Simulation summary

arsenic selenide (space group C2/m), substitutional lead on the arsenic site, 4i lattice site bonded to 3 Se, mean bond length 2.47 Å, formation energies referenced to the elements in their standard phases; r²SCAN+rVV10 with HSE06 band edges (remark: not checked against measurements); midgap formation energy -0.91 eV; stable charge state q at midgap EF -1 e
near-interface Ge dangling bond with three Ge–Si back bonds in the SiO2/unstrained Si0.75Ge0.25(001) system, 0.5 Å into the Si0.75Ge0.25 from interface 2, total charge +1, reaction: Ge-H + H on an anion → bare Ge + H2; r²SCAN + harmonic transition-state theory (remark: one path at one site in one model; may include a change elsewhere in the stack; only H's modes are counted; no tunnelling; the same calculation in HSE06 missed its lab check); hydrogen/deuterium rate ratio of the forward reaction at 125 °C 3.6; hydrogen/deuterium rate ratio of the forward reaction at 400 °C 2.3; KIE (kH/kD) of the reverse reaction at 125 °C 2.0; KIE (kH/kD) of the reverse reaction at 400 °C 1.9
amorphous In-Ga-Zn-O (In:Ga:Zn = 1:3:2), O atom (of a hydroxyl; neighbours Zn at 2.03 Å (which has 4 O), In at 2.22 Å (5 O), Ga at 2.27 Å (5 O); H at 0.975 Å; 0.98 Å from the defect) at interstitial H (charge +1; as a hydroxyl; nearest metals Zn at 2.2 Å, Zn at 2.4 Å, In at 2.6 Å, Zn at 2.6 Å and Ga at 2.9 Å); DFT-r2SCAN (remark: not checked against measurements; a learned potential made the glass; without the cell's charged background, about 0.2 eV higher per unit of positive charge; with the core hole its sign may differ); O 1s binding energy shift in the initial-state approximation, relative to the O mean in the pristine film 0.62 eV; initial-state O 1s core-level shift (CLS) from the same atom's binding energy in the pristine structure 0.65 eV
exchange reaction MoOCl4(g) + In(CH3)3(g) → MoO(CH3)Cl3(g) + In(CH3)2Cl(g); ωB97M-V//ωB97X-D3(BJ) (remark: not checked against measurements; part of the path wasn't followed, so the barrier may be higher); Δ‡H at 298 K referenced to the separated reactants (singlet reaction path) -19.0 kJ/mol